Q: What does r2SCAN+rVV10 give for a surface O atom (bonded to Si; accepting an H bond from N, accepting 2 H bonds from O; 0.3 Å below the adsorbate-free surface's top heavy atom) beside reacted N,N'-dimethylacetamidine (turned into C4H11N2 (with H from the slab, with no bond to the surface)) on α-cristobalite SiO₂(101) with 4.9 Q³ silanols/nm² (adsorbed at an areal density of 0.61/nm²) (remark: other products may be lower)?
A: The interatomic distance between bonded O and Si atoms is 1.58 Å, the d_min(H···A) for H-bonds accepted from O is 2.09 Å and the H···acceptor distance of the hydrogen bond accepted from N is 1.62 Å.